[rev-vdW-DF2] dissociation of adsorbed AlH(CH3)2 into adsorbed Al(CH3)2 and H on Al/Co-terminated CoAl(110) with 14.3 preadsorbed Al atoms per nm², surface cell area 0.91 nm²: Al-H distance in the transition state (breaking bond) = 2.67 Å, magnitude of the transition state's imaginary frequency (rigid slab) = 92 cm-1, net Bader charge on the adsorbate in the transition state = -0.48 e, zero-point correction to the forward barrier = -0.04 eV
[rev-vdW-DF2] bond-breaking step that turns adsorbed AlH(CH3)2 into adsorbed Al(CH3)2 plus hydrogen adatom on Al/Ru-terminated RuAl(110) (remark: it probably has a faster way to split): Al-H distance in the transition state (breaking bond) = 2.46 Å, magnitude of the transition state's imaginary frequency (rigid slab) = 457 cm-1, net Bader charge on the adsorbate in the transition state = 0.34 e, zero-point correction to the forward barrier = -0.09 eV
[rev-vdW-DF2] AlH2F* → AlHF* + H* on D0₂₃-ZrAl3(110), Al-terminated: Al-H distance in the transition state (breaking bond) = 3.13 Å, magnitude of the transition state's imaginary frequency (rigid slab) = 300 cm-1, net Bader charge on the adsorbate in the transition state = -1.29 e, zero-point correction to the forward barrier = -0.06 eV